Relaxed structures from a DFT study of the gas-phase ligand exchange BH2CH3 + SiH4 → BH3 + SiH3CH3

They can include metastable forms and fragments. Learned potentials proposed many of the starting structures.

The products' complex (1 B, 1 C, 9 H and 1 Si atoms, singlet), relaxed in ωB97X-D3(BJ):
12
pbc="F F F"
B -1.59 0.425 -0.101
H -2.324 1.355 0.089
H -1.968 -0.535 -0.717
C 1.149 -1.141 0.172
H 0.794 -1.573 1.119
H 0.753 -1.753 -0.654
H 2.248 -1.192 0.138
Si 0.588 0.617 -0.03
H -0.748 0.972 -0.911
H 0.799 1.522 1.121
H -1.051 0.099 0.949
H 1.35 1.203 -1.174
